Computed values

Calculations on the O atom (of those within 4 Å) whose 1s level changes most at an O vacancy (charge +2) in amorphous InZnO_x (In/Zn = 5/1) with LAK on r2SCAN geometries (remark: such values missed their lab check; a learned potential made the glass; some sites aren't minima in HSE06; some sites include a lasting rearrangement of the glass) yield a site-averaged magnitude of C_Q for ¹⁷O (8 sites) of 3.01 MHz, a minimum magnitude of the ¹⁷O quadrupolar coupling constant C_Q over 8 sites of 1.34 MHz, a maximum absolute nuclear quadrupole coupling constant C_Q of oxygen-17 among 8 sites of 5.43 MHz and a 1σ spread in the magnitude of C_Q(¹⁷O) across 8 sites of 1.51 MHz.
With LAK on r2SCAN geometries, we obtain for the O atom (of those within 4 Å) whose 1s level changes most at an O vacancy holding two H (charge 0) in amorphous InGaZnO$_4$ with a low mass density of 4.75 g cm⁻³ (remark: such values missed their lab check; a learned potential made the glass) a site-averaged magnitude of C_Q for ¹⁷O (8 sites) of 3.76 MHz, a minimum magnitude of the ¹⁷O quadrupolar coupling constant C_Q over 8 sites of 2.18 MHz, a maximum absolute nuclear quadrupole coupling constant C_Q of oxygen-17 among 8 sites of 4.90 MHz and a 1σ spread in the magnitude of C_Q(¹⁷O) across 8 sites of 1.06 MHz.
Calculations on the O atom (of those within 4 Å) whose 1s level changes most at an O vacancy holding two H (charge 0) in a-InGaZnO (In:Ga:Zn = 4:2:3) with LAK on r2SCAN geometries (remark: such values missed their lab check; a learned potential made the glass) yield a site-averaged magnitude of C_Q for ¹⁷O (5 sites) of 3.08 MHz, a minimum magnitude of the ¹⁷O quadrupolar coupling constant C_Q over 5 sites of 1.55 MHz, a maximum absolute nuclear quadrupole coupling constant C_Q of oxygen-17 among 5 sites of 5.17 MHz and a 1σ spread in the magnitude of C_Q(¹⁷O) across 5 sites of 1.64 MHz.
With HSE06 on r2SCAN geometries, we obtain for a hydroxyl's O at interstitial H (charge -1; with two electrons trapped on metals) in a-InGaZnO (In:Ga:Zn = 2:3:1) (remark: such values missed their lab check; a learned potential made the glass; some sites may ionize in a larger cell; some sites include a lasting rearrangement of the glass; most sites are probably less stable than at charge +1) a site-averaged magnitude of C_Q for ¹⁷O (8 sites) of 5.45 MHz, a minimum magnitude of the ¹⁷O quadrupolar coupling constant C_Q over 8 sites of 4.79 MHz, a maximum absolute nuclear quadrupole coupling constant C_Q of oxygen-17 among 8 sites of 7.03 MHz and a 1σ spread in the magnitude of C_Q(¹⁷O) across 8 sites of 0.78 MHz.
With HSE06 on r2SCAN geometries, we obtain for the O atom (of those within 4 Å) whose 1s level changes most at an O vacancy (charge +2) in amorphous-phase Ga$_2$O$_3$ (remark: such values missed their lab check; a learned potential made the glass; some sites aren't minima in HSE06; some sites include a lasting rearrangement of the glass) a site-averaged magnitude of C_Q for ¹⁷O (16 sites) of 5.80 MHz, a minimum magnitude of the ¹⁷O quadrupolar coupling constant C_Q over 16 sites of 3.66 MHz, a maximum absolute nuclear quadrupole coupling constant C_Q of oxygen-17 among 16 sites of 7.75 MHz and a 1σ spread in the magnitude of C_Q(¹⁷O) across 16 sites of 1.19 MHz.
Calculations on the O atom (of those within 4 Å) whose 1s level changes most at an O vacancy (charge 0) in a-InGaZnO (In:Ga:Zn = 2:1:1) with LAK on r2SCAN geometries (remark: such values missed their lab check; a learned potential made the glass; some sites may ionize in a larger cell; some sites include a lasting rearrangement of the glass) yield a site-averaged magnitude of C_Q for ¹⁷O (27 sites) of 3.11 MHz, a minimum magnitude of the ¹⁷O quadrupolar coupling constant C_Q over 27 sites of 1.63 MHz, a maximum absolute nuclear quadrupole coupling constant C_Q of oxygen-17 among 27 sites of 5.51 MHz, a 1σ spread in the magnitude of C_Q(¹⁷O) across 27 sites of 1.17 MHz, a ¹⁷O C_Q magnitude (mean of the 4 sites with 2 In and 1 Ga neighbors) of 3.68 MHz and a size of the quadrupole coupling C_Q of ¹⁷O (mean over the 5 sites where it's bonded to 2 In, 1 Ga and 1 Zn) of 2.72 MHz.
Calculations on a hydroxyl's O at interstitial H (charge -1; with two electrons trapped on metals) in amorphous In-Zn oxide (In:Zn = 1:1) with HSE06 on r2SCAN geometries (remark: such values missed their lab check; a learned potential made the glass; most sites may ionize in a larger cell; some sites aren't minima in HSE06; most sites include a lasting rearrangement of the glass; most sites are probably less stable than at charge +1) yield a site-averaged magnitude of C_Q for ¹⁷O (16 sites) of 5.07 MHz, a minimum magnitude of the ¹⁷O quadrupolar coupling constant C_Q over 16 sites of 2.64 MHz, a maximum absolute nuclear quadrupole coupling constant C_Q of oxygen-17 among 16 sites of 7.23 MHz, a 1σ spread in the magnitude of C_Q(¹⁷O) across 16 sites of 1.43 MHz, a ¹⁷O C_Q magnitude (mean of the 6 sites with 2 In and 1 Zn neighbors) of 4.80 MHz and a size of the quadrupole coupling C_Q of ¹⁷O (mean over the 5 sites where it's bonded to 3 In) of 5.42 MHz.
Calculations on a hydroxyl's O at interstitial H (charge +1) in a-InGaZnO (In:Ga:Zn = 1:1:2) with HSE06 on r2SCAN geometries (remark: such values missed their lab check; a learned potential made the glass; some sites include a lasting rearrangement of the glass) yield a site-averaged magnitude of C_Q for ¹⁷O (23 sites) of 5.71 MHz, a minimum magnitude of the ¹⁷O quadrupolar coupling constant C_Q over 23 sites of 2.65 MHz, a maximum absolute nuclear quadrupole coupling constant C_Q of oxygen-17 among 23 sites of 7.83 MHz, a 1σ spread in the magnitude of C_Q(¹⁷O) across 23 sites of 1.24 MHz, a ¹⁷O C_Q magnitude (mean of the 4 sites with 1 Ga and 1 Zn neighbors) of 6.18 MHz and a ¹⁷O C_Q magnitude (mean of the 5 sites with 2 In and 1 Zn neighbors) of 5.27 MHz.
With r²SCAN, we obtain for the O atom (of those within 4 Å) whose 1s level changes most at an O vacancy holding one H (charge +1) in amorphous-phase In$_2$O$_3$ (remark: such values missed their lab check; a learned potential made the glass; some sites include a lasting rearrangement of the glass) a site-averaged magnitude of C_Q for ¹⁷O (12 sites) of 4.00 MHz, a minimum magnitude of the ¹⁷O quadrupolar coupling constant C_Q over 12 sites of 1.59 MHz, a maximum absolute nuclear quadrupole coupling constant C_Q of oxygen-17 among 12 sites of 5.99 MHz, a 1σ spread in the magnitude of C_Q(¹⁷O) across 12 sites of 1.49 MHz, a size of the quadrupole coupling C_Q of ¹⁷O (mean over the 7 sites where it's bonded to 3 In) of 5.10 MHz and a size of the quadrupole coupling C_Q of ¹⁷O (mean over the 5 sites where it's bonded to 4 In) of 2.45 MHz.
Calculations on a hydroxyl's O at an O vacancy holding two H (charge +2) in amorphous In-Ga-Zn oxide (In:Ga:Zn = 5:1:3) with r²SCAN (remark: such values missed their lab check; a learned potential made the glass; some sites include a lasting rearrangement of the glass) yield a site-averaged magnitude of C_Q for ¹⁷O (4 sites) of 5.03 MHz, a minimum magnitude of the ¹⁷O quadrupolar coupling constant C_Q over 4 sites of 4.34 MHz, a maximum absolute nuclear quadrupole coupling constant C_Q of oxygen-17 among 4 sites of 5.96 MHz and a 1σ spread in the magnitude of C_Q(¹⁷O) across 4 sites of 0.72 MHz.
Calculations on a hydroxyl's O at interstitial H (charge +1) in a-InGaZnO (In:Ga:Zn = 4:1:1) with LAK on r2SCAN geometries (remark: such values missed their lab check; a learned potential made the glass; some sites aren't minima in HSE06; some sites include a lasting rearrangement of the glass) yield a site-averaged magnitude of C_Q for ¹⁷O (16 sites) of 5.04 MHz, a minimum magnitude of the ¹⁷O quadrupolar coupling constant C_Q over 16 sites of 3.19 MHz, a maximum absolute nuclear quadrupole coupling constant C_Q of oxygen-17 among 16 sites of 6.46 MHz, a 1σ spread in the magnitude of C_Q(¹⁷O) across 16 sites of 0.90 MHz, a size of the quadrupole coupling C_Q of ¹⁷O (mean over the 3 sites where it's bonded to 2 In) of 5.01 MHz and a ¹⁷O C_Q magnitude (mean of the 5 sites with 2 In and 1 Zn neighbors) of 4.76 MHz.
Calculations on the O atom (of those within 4 Å) whose 1s level changes most at an O vacancy holding two H (charge 0) in a-InGaZnO (In:Ga:Zn = 1:3:2) with r²SCAN (remark: such values missed their lab check; a learned potential made the glass; some sites aren't minima in HSE06; some sites include a lasting rearrangement of the glass) yield a site-averaged magnitude of C_Q for ¹⁷O (6 sites) of 4.20 MHz, a minimum magnitude of the ¹⁷O quadrupolar coupling constant C_Q over 6 sites of 2.69 MHz, a maximum absolute nuclear quadrupole coupling constant C_Q of oxygen-17 among 6 sites of 5.46 MHz and a 1σ spread in the magnitude of C_Q(¹⁷O) across 6 sites of 1.03 MHz.
Calculations on the O atom (of those within 4 Å) whose 1s level changes most at interstitial H (charge -1) in a-InGaZnO (In:Ga:Zn = 2:1:2) with LAK on r2SCAN geometries (remark: such values missed their lab check; a learned potential made the glass; some sites aren't minima in HSE06; some sites include a lasting rearrangement of the glass; most sites probably have a lower form) yield a site-averaged magnitude of C_Q for ¹⁷O (16 sites) of 3.30 MHz, a minimum magnitude of the ¹⁷O quadrupolar coupling constant C_Q over 16 sites of 1.88 MHz, a maximum absolute nuclear quadrupole coupling constant C_Q of oxygen-17 among 16 sites of 5.15 MHz, a 1σ spread in the magnitude of C_Q(¹⁷O) across 16 sites of 0.90 MHz, a size of the quadrupole coupling C_Q of ¹⁷O (mean over the 3 sites where it's bonded to 3 In) of 4.58 MHz and a size of the quadrupole coupling C_Q of ¹⁷O (mean over the 3 sites where it's bonded to 1 In, 1 Ga and 1 Zn) of 3.68 MHz.
With LAK on r2SCAN geometries, we obtain for the O atom (of those within 4 Å) whose 1s level changes most at an O vacancy holding one H (charge +1) in a-InGaZnO (In:Ga:Zn = 3:1:2) (remark: such values missed their lab check; a learned potential made the glass; some sites aren't minima in HSE06; some sites include a lasting rearrangement of the glass) a site-averaged magnitude of C_Q for ¹⁷O (19 sites) of 3.65 MHz, a minimum magnitude of the ¹⁷O quadrupolar coupling constant C_Q over 19 sites of 1.16 MHz, a maximum absolute nuclear quadrupole coupling constant C_Q of oxygen-17 among 19 sites of 5.20 MHz and a 1σ spread in the magnitude of C_Q(¹⁷O) across 19 sites of 1.05 MHz.
With r²SCAN, we obtain for the O atom (of those within 4 Å) whose 1s level changes most at an O vacancy (charge +2) in amorphous In-Ga-Zn oxide (In:Ga:Zn = 5:1:6) (remark: such values missed their lab check; a learned potential made the glass; some sites aren't minima in HSE06; some sites include a lasting rearrangement of the glass) a site-averaged magnitude of C_Q for ¹⁷O (16 sites) of 3.55 MHz, a minimum magnitude of the ¹⁷O quadrupolar coupling constant C_Q over 16 sites of 1.08 MHz, a maximum absolute nuclear quadrupole coupling constant C_Q of oxygen-17 among 16 sites of 5.67 MHz and a 1σ spread in the magnitude of C_Q(¹⁷O) across 16 sites of 1.41 MHz.
With HSE06 on r2SCAN geometries, we obtain for a hydroxyl's O at interstitial H (charge +1) in a-InGaZnO (In:Ga:Zn = 1:3:6) (remark: such values missed their lab check; a learned potential made the glass; some sites aren't minima in HSE06; some sites include a lasting rearrangement of the glass) a size of the quadrupole coupling C_Q of ¹⁷O (mean over the 3 sites where it's bonded to 3 Zn) of 3.91 MHz.
Calculations on a hydroxyl's O at interstitial H (charge -1; with two electrons trapped on metals) in amorphous In-Ga-Zn oxide (In:Ga:Zn = 3:2:1) with LAK on r2SCAN geometries (remark: such values missed their lab check; a learned potential made the glass; some sites may ionize in a larger cell; some sites include a lasting rearrangement of the glass; most sites are probably less stable than at charge +1) yield a site-averaged magnitude of C_Q for ¹⁷O (8 sites) of 5.76 MHz, a minimum magnitude of the ¹⁷O quadrupolar coupling constant C_Q over 8 sites of 4.28 MHz, a maximum absolute nuclear quadrupole coupling constant C_Q of oxygen-17 among 8 sites of 6.58 MHz and a 1σ spread in the magnitude of C_Q(¹⁷O) across 8 sites of 0.87 MHz.
With LAK on r2SCAN geometries, we obtain for the O atom (of those within 4 Å) whose 1s level changes most at an O vacancy (charge +2) in a-InGaZnO (In:Ga:Zn = 1:2:1) (remark: such values missed their lab check; a learned potential made the glass; some sites include a lasting rearrangement of the glass) a site-averaged magnitude of C_Q for ¹⁷O (16 sites) of 3.87 MHz, a minimum magnitude of the ¹⁷O quadrupolar coupling constant C_Q over 16 sites of 1.75 MHz, a maximum absolute nuclear quadrupole coupling constant C_Q of oxygen-17 among 16 sites of 5.66 MHz and a 1σ spread in the magnitude of C_Q(¹⁷O) across 16 sites of 1.25 MHz.
Calculations on the O atom (of those within 4 Å) whose 1s level changes most at interstitial H (charge -1) in amorphous GaZnO_x (Ga/Zn = 5/1) with r²SCAN (remark: such values missed their lab check; a learned potential made the glass; some sites include a lasting rearrangement of the glass; most sites probably have a lower form) yield a site-averaged magnitude of C_Q for ¹⁷O (8 sites) of 5.06 MHz, a minimum magnitude of the ¹⁷O quadrupolar coupling constant C_Q over 8 sites of 2.90 MHz, a maximum absolute nuclear quadrupole coupling constant C_Q of oxygen-17 among 8 sites of 5.93 MHz, a 1σ spread in the magnitude of C_Q(¹⁷O) across 8 sites of 0.97 MHz, a ¹⁷O C_Q magnitude (mean of the 3 sites with 2 Ga and 1 Zn neighbors) of 4.54 MHz and a size of the quadrupole coupling C_Q of ¹⁷O (mean over the 5 sites where it's bonded to 3 Ga) of 5.37 MHz.
Calculations on the O atom (of those within 4 Å) whose 1s level changes most at an O vacancy holding one H (charge -1; with two electrons trapped on metals) in amorphous InZnO_x (In/Zn = 1/2) with HSE06 on r2SCAN geometries (remark: such values missed their lab check; a learned potential made the glass; most sites may ionize in a larger cell; most sites are probably less stable than at charge +1) yield a site-averaged magnitude of C_Q for ¹⁷O (4 sites) of 3.12 MHz, a minimum magnitude of the ¹⁷O quadrupolar coupling constant C_Q over 4 sites of 1.60 MHz, a maximum absolute nuclear quadrupole coupling constant C_Q of oxygen-17 among 4 sites of 5.10 MHz and a 1σ spread in the magnitude of C_Q(¹⁷O) across 4 sites of 1.48 MHz.
Calculations on the O atom (of those within 4 Å) whose 1s level changes most at an O vacancy (charge 0) in a-InGaZnO (In:Ga:Zn = 10:1:1) with r²SCAN (remark: such values missed their lab check; a learned potential made the glass; most sites may ionize in a larger cell; some sites include a lasting rearrangement of the glass) yield a site-averaged magnitude of C_Q for ¹⁷O (14 sites) of 3.14 MHz, a minimum magnitude of the ¹⁷O quadrupolar coupling constant C_Q over 14 sites of 1.10 MHz, a maximum absolute nuclear quadrupole coupling constant C_Q of oxygen-17 among 14 sites of 6.02 MHz, a 1σ spread in the magnitude of C_Q(¹⁷O) across 14 sites of 1.61 MHz, a ¹⁷O C_Q magnitude (mean of the 3 sites with 2 In and 1 Ga neighbors) of 4.64 MHz and a size of the quadrupole coupling C_Q of ¹⁷O (mean over the 5 sites where it's bonded to 4 In) of 2.21 MHz.
Calculations on the O atom (of those within 4 Å) whose 1s level changes most at an O vacancy (charge +2) in amorphous In-Ga-Zn oxide (In:Ga:Zn = 1:4:1) with r²SCAN (remark: such values missed their lab check; a learned potential made the glass; some sites include a lasting rearrangement of the glass) yield a site-averaged magnitude of C_Q for ¹⁷O (8 sites) of 4.65 MHz, a minimum magnitude of the ¹⁷O quadrupolar coupling constant C_Q over 8 sites of 3.45 MHz, a maximum absolute nuclear quadrupole coupling constant C_Q of oxygen-17 among 8 sites of 6.68 MHz and a 1σ spread in the magnitude of C_Q(¹⁷O) across 8 sites of 1.16 MHz.
With HSE06 on r2SCAN geometries, we obtain for the O atom (of those within 4 Å) whose 1s level changes most at an O vacancy holding one H (charge +1) in amorphous Ga-Zn oxide (Ga:Zn = 1:1) (remark: such values missed their lab check; a learned potential made the glass; some sites include a lasting rearrangement of the glass) a site-averaged magnitude of C_Q for ¹⁷O (6 sites) of 4.34 MHz, a minimum magnitude of the ¹⁷O quadrupolar coupling constant C_Q over 6 sites of 2.69 MHz, a maximum absolute nuclear quadrupole coupling constant C_Q of oxygen-17 among 6 sites of 5.92 MHz and a 1σ spread in the magnitude of C_Q(¹⁷O) across 6 sites of 1.32 MHz.
Calculations on a hydroxyl's O at interstitial H (charge -1; with two electrons trapped on metals) in a-InGaZnO (In:Ga:Zn = 1:1:4) with r²SCAN (remark: such values missed their lab check; a learned potential made the glass; most sites may ionize in a larger cell; some sites aren't minima in HSE06; some sites include a lasting rearrangement of the glass; most sites are probably less stable than at charge +1) yield a site-averaged magnitude of C_Q for ¹⁷O (16 sites) of 5.33 MHz, a minimum magnitude of the ¹⁷O quadrupolar coupling constant C_Q over 16 sites of 3.46 MHz, a maximum absolute nuclear quadrupole coupling constant C_Q of oxygen-17 among 16 sites of 6.74 MHz and a 1σ spread in the magnitude of C_Q(¹⁷O) across 16 sites of 0.88 MHz.
With HSE06 on r2SCAN geometries, we obtain for the O atom (of those within 4 Å) whose 1s level changes most at an O vacancy holding one H (charge -1; with two electrons trapped on metals) in amorphous InZnO_x (In/Zn = 1/5) (remark: such values missed their lab check; a learned potential made the glass; most sites may ionize in a larger cell; most sites are probably less stable than at charge +1) a site-averaged magnitude of C_Q for ¹⁷O (5 sites) of 2.07 MHz, a minimum magnitude of the ¹⁷O quadrupolar coupling constant C_Q over 5 sites of 1.04 MHz, a maximum absolute nuclear quadrupole coupling constant C_Q of oxygen-17 among 5 sites of 3.49 MHz and a 1σ spread in the magnitude of C_Q(¹⁷O) across 5 sites of 0.93 MHz.
Calculations on the O atom (of those within 4 Å) whose 1s level changes most at an O vacancy (charge +2) in amorphous GaZnO_x (Ga/Zn = 1/5) with r²SCAN (remark: such values missed their lab check; a learned potential made the glass; some sites include a lasting rearrangement of the glass) yield a site-averaged magnitude of C_Q for ¹⁷O (8 sites) of 3.26 MHz, a minimum magnitude of the ¹⁷O quadrupolar coupling constant C_Q over 8 sites of 1.63 MHz, a maximum absolute nuclear quadrupole coupling constant C_Q of oxygen-17 among 8 sites of 5.10 MHz and a 1σ spread in the magnitude of C_Q(¹⁷O) across 8 sites of 1.29 MHz.
With LAK on r2SCAN geometries, we obtain for a hydroxyl's O at interstitial H (charge +1) in a-InGaZnO (In:Ga:Zn = 2:2:1) (remark: such values missed their lab check; a learned potential made the glass; some sites include a lasting rearrangement of the glass) a site-averaged magnitude of C_Q for ¹⁷O (32 sites) of 5.66 MHz, a minimum magnitude of the ¹⁷O quadrupolar coupling constant C_Q over 32 sites of 2.82 MHz, a maximum absolute nuclear quadrupole coupling constant C_Q of oxygen-17 among 32 sites of 7.25 MHz, a 1σ spread in the magnitude of C_Q(¹⁷O) across 32 sites of 0.90 MHz, a size of the quadrupole coupling C_Q of ¹⁷O (mean over the 3 sites where it's bonded to 2 Ga) of 5.67 MHz and a ¹⁷O C_Q magnitude (mean of the 3 sites with 1 Ga and 1 Zn neighbors) of 6.40 MHz.
Calculations on the O atom (of those within 4 Å) whose 1s level changes most at an O vacancy (charge 0) in amorphous InGaO_x (In/Ga = 2/1) with r²SCAN (remark: such values missed their lab check; a learned potential made the glass; some sites may ionize in a larger cell; some sites include a lasting rearrangement of the glass) yield a site-averaged magnitude of C_Q for ¹⁷O (6 sites) of 4.21 MHz, a minimum magnitude of the ¹⁷O quadrupolar coupling constant C_Q over 6 sites of 2.26 MHz, a maximum absolute nuclear quadrupole coupling constant C_Q of oxygen-17 among 6 sites of 5.33 MHz and a 1σ spread in the magnitude of C_Q(¹⁷O) across 6 sites of 1.13 MHz.
With LAK on r2SCAN geometries, we obtain for the O atom (of those within 4 Å) whose 1s level changes most at an O vacancy (charge 0) in amorphous InGaO_x (In/Ga = 1/5) (remark: such values missed their lab check; a learned potential made the glass; some sites include a lasting rearrangement of the glass) a site-averaged magnitude of C_Q for ¹⁷O (8 sites) of 4.72 MHz, a minimum magnitude of the ¹⁷O quadrupolar coupling constant C_Q over 8 sites of 2.88 MHz, a maximum absolute nuclear quadrupole coupling constant C_Q of oxygen-17 among 8 sites of 6.03 MHz, a 1σ spread in the magnitude of C_Q(¹⁷O) across 8 sites of 0.92 MHz, a size of the quadrupole coupling C_Q of ¹⁷O (mean over the 4 sites where it's bonded to 3 Ga) of 4.97 MHz and a ¹⁷O C_Q magnitude (mean of the 3 sites with 1 In and 2 Ga neighbors) of 5.01 MHz.